First-principles data

r²SCAN, against HSE06's band edges run on orthorhombic Zn3Cs2S4 [Ibam, orthorhombic], point defect Ge_{Zn} finished: EC − ED = 2.36 eV, acceptor charge transition level referenced to the VBM = 3.22 eV, distance of the deepest charge transition level from the closer band edge = 1.63 eV